Calculations on a (111)-oriented ErPt surface (Cmcm) with r2SCAN yield a work function of 3.52 eV.
With r2SCAN+rVV10, we obtain for the (100) surface of Y2NiBr (Pnma) a work function of 3.62 eV.